formula	space group	theory	result
AgLa6Ru2	C2/m	r²SCAN	Re(ε) at 633 nm 0.32; ε″(633 nm) 22
La2Ga6Sn	P-3m1	r²SCAN	elastic constant C11 110 GPa; elastic constant C12 48.4 GPa; elastic constant C13 40.8 GPa; elastic constant C33 136 GPa; elastic constant C44 42.1 GPa; elastic constant C14 -9.2 GPa